DFT results

Calculations on YCeO₂I₂ in P4mm with r2SCAN+rVV10 yield an unsigned on-site spin magnetic moment (Ce, w/ SOC) of 0.92 μB.
Calculations on TaCr₃Ag₂S₈ in Pm with r2SCAN meta-GGA yield an unsigned on-site spin magnetic moment (Cr, w/ SOC) of 2.63 μB.
With r2SCAN+U, we obtain for CuAcKO₃ in C2/m an unsigned on-site spin magnetic moment (Cu, w/ SOC) of 0.53 μB.
With r2SCAN meta-GGA, we obtain for W₂AmCuO₈ in P1̄ an unsigned on-site spin magnetic moment (Am, w/ SOC) of 5.24 μB.